- C3H9ClSn [P21/m], at 1 GPa: rVV10 mean electron effective mass 0.62 electron masses
- Co13 Sn3 [Pm-3m]: PET-OMat-S (machine-learned potential) elastic constant C11 149.1 GPa, elastic constant C12 163.6 GPa, elastic constant C44 85.76 GPa
- Au3 Cu4 In2 [C2/m]: DFT (PBEsol) lowest optical phonon at the zone centre (negative if imaginary) 41.21 cm⁻¹
- Fe1 I1 S2 [C2/m], +1.5% biaxial strain in the (001) plane: DFT (PBEsol) volume 19.8 Å³ per atom
- Y6WO12 [R-3]: r2SCAN meta-GGA median energy of the optical transitions 9.038 eV
- Bi2 Nb3 V1 Zr3 [P-62m]: r2SCAN+SOC volume 20.9 Å³ per atom
- ordered In0.75Ga0.25P [R-3m], at 6 GPa: PET-MAD-S 1.6 (machine-learned potential) volume 18.5 Å³ per atom
- AlBAs2 [R3m]: DFT (PBEsol) theoretical band gap 0.44 eV
- N2 O6 Zn1 [Pa-3], -2.4% uniaxial strain along [110]: HSE06@PBE theoretical smallest direct gap 5.534 eV
- Na2MgSnS4 [I-42m]: DFT (PBEsol) static dielectric constant 14.5
- In3 La2 Se6 Y1 [C2/m]: HSE12s theoretical smallest direct gap 1.786 eV, hole mass (harmonic mean over directions) 0.244 m_e
- Fe3As [Pm-3n]: PBEsol+DMFT largest lasting moment of a d shell in the paramagnet 1.842 μB, largest instantaneous moment of a d shell 2.367 μB, mass enhancement of the quasiparticles 4.414
- Ge1 Hf5 N8 [F-43m]: PET-OMAD-S (machine-learned potential) volume 12.5 Å³ per atom
- Au2Cu [Cmcm]: rMS-RPBEl (remark: doubtful: it includes the strain energy of another functional's geometry) formation energy -0.05 eV per atom
- Lu4CuIn3 [P4/mmm]: DFT (PBEsol) density of states within about 0.2 eV of the Fermi level 0.686 states/eV per atom
- Bi1 In4 P2 Sb1 [Pmm2], -0.5% uniaxial strain along [100]: HSE06 hybrid DFT theoretical band gap 0.00 eV
- As2 B3 Ga1 N2 [Pmm2]: r2SCAN+D3(BJ) formation energy 0.24 eV per atom
- Ba6 Ni5 O15 [R32], at 3 GPa: HSE06 hybrid DFT theoretical band gap 2.41 eV
- Li1 O5 P1 V1 [Pnma]: PET-OMat-S+D3(BJ) (machine-learned potential) volume 10.6 Å³ per atom
- PbGe3SSe3 [Cm]: WC theoretical band gap 0.37 eV
- Ba2FeTaO6 [Fm-3m], spins parallel: DFT (PBEsol) lattice constant a 8.077 Å, density 7.656 g/cm³, mean distance to the nearest neighbour 2.172 Å
- Ca1 Cu2 O3 [Cmmm]: r2SCAN meta-GGA volume 11.8 Å³ per atom
- Cd1 La1 O1 P1 [R-3m]: r2SCAN meta-GGA elastic constant C33 144.2 GPa, elastic constant C44 46.03 GPa, Poisson's ratio (Hill average) 0.272, longitudinal speed of sound in a polycrystal 4.927 km/s, transverse speed of sound in a polycrystal 2.759 km/s, elastic Debye temperature 334.5 K
- Ga2 La1 [P6/mmm], +1% uniaxial strain along [1-100]: HISS (remark: without LO-TO splitting) highest zone-center phonon frequency 254 cm⁻¹